First-principles data

GaScMg3O6 in R3m, [1-100]–[0001] shear strain: +2.25% by r2SCAN meta-GGA → hole mass (harmonic mean over directions) 1.299 m_e
CsCu3S2 in P-3m1, -4.5% uniaxial strain along [1-100], other dimensions held by r²SCAN+D3(BJ) → hole mass (harmonic mean over directions) 0.651 m_e
TiZrS6, ultrathin sheet, biaxial strain ε∥ = +3% by GGA-PBEsol (remark: doubtful) → ionization potential 5.83 eV
ScGe2SbSe5, ultrathin sheet, biaxial strain ε∥ = +1.5% by GGA-PBEsol → energy relative to the unstrained cell 3.324 meV/atom, mean in-plane stress, positive in tension 2.446 N/m
B3Sb2As in Imm2, (001) in-plane biaxial strain of -0.75% by MACE-MPA-0 (machine-learned potential) → energy relative to the unstrained cell 0.922 meV/atom, mean in-plane stress, positive in tension -1.155 GPa
Zr4SSe7, ultrathin sheet by HSE06@PBE → theoretical smallest direct gap 1.464 eV
TiSiC2 in R3m by r2SCAN meta-GGA → theoretical smallest direct gap 1.650 eV
TiZr3N4 in P4/mmm, (001) in-plane biaxial strain of +1.5% by GGA-PBE → strain normal to the (001) plane -0.735 %